Computed values

Task: estimate the HSE06 result for Zn3O(SO4)2 (zinc oxysulphate) (space group P2_1/m, no. 11).
Answer: calculated smallest valence-to-conduction band separation at the same k-point 5.62 eV

Q: What does r2SCAN give for boron in an interstitial position in HfZr5N4 (space group C2/m, no. 12)?
A: The B–host binding energy for a single guest atom is 1.79 eV, the ΔV on adding one B atom is 5.6 Å3 and the B-induced change in net cell magnetic moment (one atom added) is 0.00 μB.

Task: estimate the r²SCAN+D4 result for Bi2GeSe4 (space group R3m, no. 160).
Answer: formation energy -0.34 eV per atom

Task: estimate the r²SCAN+rVV10 result for helium in an interstitial position in Cd2Zn2Te3Se (space group C2, no. 5).
Answer: He–host binding energy for a single guest atom -0.39 eV, ΔV on adding one He atom 3.7 Å3 and He-induced change in net cell magnetic moment (one atom added) 0.00 μB

Q: What does r²SCAN, at 300 K with vibrations give for BaCa2O3 (space group P-3m1, no. 164)?
A: The mean atomic volume at room temperature (r²SCAN, lattice vibrations included) is 16.30 A^3/atom.

Q: What does r2SCAN give for the (011) face of NiSO4 (nickelous sulfate) (space group Cmcm, no. 63)?
A: The surface energy γ is 0.66 J/m².

Task: estimate the r²SCAN+rVV10 result for CsHgBr2Cl (space group P4/mmm, no. 123).
Answer: volume 32.6 A^3/atom

Task: estimate the r²SCAN+rVV10 result for a (100)-oriented Cd4BeTe5 surface (space group I-4, no. 82).
Answer: surface energy γ 0.49 J/m²

Task: estimate the r2SCAN result for La23CoAl72 (space group P-6m2, no. 187).
Answer: formation energy -0.42 eV per atom

Task: estimate the RPBE result for a (203)-oriented AgBi6S9 surface (space group C2/m, no. 12) (remark: relaxed again to a volume 11% larger than its try's).
Answer: oxygen adsorption energy calculated with the RPBE functional 0.37 eV, ΔE_CO* (RPBE) -0.05 eV and ΔE_O* − ΔE_CO* from RPBE 0.41 eV

Q: What does r2SCAN give for LiCaBi (space group Pnma, no. 62)?
A: The D_calc is 5.45 g/cc, the formation energy ΔE_cp relative to the most competing phases is -80 meV/atom and the E_coh is 2.95 eV per atom.

Task: estimate the HSE06 result for RbKCO3 (space group C2/c, no. 15).
Answer: calculated smallest valence-to-conduction band separation at the same k-point 5.45 eV, calculated band gap in the presence of spin-orbit coupling 5.45 eV, D_calc 3.01 g/cc and formation energy ΔE_cp relative to the most competing phases -5 meV/atom